DFT results

orthorhombic ZrTi3O8 (#21); DFT-PBE; heat of formation: -3.15 eV/atom
rhombohedral CdPSe3 (#148); optB88-vdW; elastic stiffness constant C44: 10.67 GPa; Hill-averaged Poisson ratio: 0.286
orthorhombic GeSi3O8 (#71); HSE06@PBE; computed smallest direct gap: 5.504 eV
2H-tungsten diselenide (#194); rVV10; lattice constant a: 3.352 Å; unit cell dimension c: 13.19 Å [experimental value: a = 3.282, c = 12.937 Å (2H)]
CdO (Fm-3m), (001) surface, 14.1 Å film; BLYP (remark: doubtful); work function: 4.73 eV
orthorhombic Ta2F (#69), neutral F self-interstitial (F_i), 36-atom supercell; WC; average DOS within approximately ±0.4 eV of the Fermi level: 0.610 states/eV per atom
orthorhombic BaCaTi2O6 (#38), N incorporated on the O sublattice (NO) (3-fold site), substituted fraction x = 1/18; DFT-PBEsol; lattice constant a: 7.823 Å; b-axis lattice constant: 5.571 Å; unit cell dimension c: 5.581 Å; doped-site bond distance d_avg, averaged over the 2 nearest neighbours: 1.914 Å; relative change in volume per atom: 0.432 %
rhombohedral InGa2Al2Sb5 (#160); PET-OMat-S+D3(BJ) (machine-learned potential); mean atomic volume: 30.2 Å³/atom